| Compound | Symmetry | System | Theory | Result |
|---|---|---|---|---|
| HfRh4Zn2Al | P4/mmm | Ag substituting for Rh, 1 in 16 | PBEsol | substitution energy 1.5 eV |
| Rb2MgZn2Se4 | C2/m, monoclinic | - | r2SCAN | mean electron effective mass 0.22 m_e |